Sc3Rh2In4 (P-6) by GGA-PBEsol -> density of electronic states g(E) within roughly 0.4 eV on either side of the Fermi level 0.544 states/eV per atom
Fe₂PtPdNi₂ (P4/mmm) by r²SCAN -> volume 13 Å³/atom
B2 VRu (Pm-3m), Cr atom occupying a vanadium lattice site, 25% Cr by r²SCAN -> density of electronic states g(E) within roughly 0.4 eV on either side of the Fermi level 0.892 states/eV per atom, spin polarisation near the Fermi level 58.89 %, net spin magnetisation per cell 4.506 Bohr magnetons, largest local magnetic moment (spin contribution) 2.967 Bohr magnetons
TiO2(B) (C2/m), Zr substituting for Ti (6-fold site), 1 in 12 by GFN1-xTB (tight binding) -> theoretical max. energy gap near EF 2.108 eV, theoretical gap between the highest occupied and lowest unoccupied levels 2.108 eV [measured: TiO2 (TiO2 (B), C2/m): band gap 3.0 eV (n-type)]
Sn₂Ge₃Se₂Te₃ (11-20) surface (R3m), 6.3 Å film by MACE-MPA-0 (machine-learned potential) -> surface energy γ 0.3 J/m2
Ba₂Ga₃Al₄Ge (P-4m2) by SG4 (remark: doubtful) -> density of electronic states g(E) within roughly 0.4 eV on either side of the Fermi level 0.237 states/eV per atom
Cs₃RbCd₂Pb₂ (Pm), Tl atom occupying a Pb lattice site (site 2 of 2), 1 in 8 by GGA-PBEsol -> ΔE_sub 0.7 eV
SrTcO₃ (110) surface (C2/m), 10.4 Å film by r²SCAN -> average nearest-neighbor distance 1.976 angstrom, vertical distance between the film's topmost and bottommost nuclei 9.193 angstrom, smallest interatomic separation 1.776 angstrom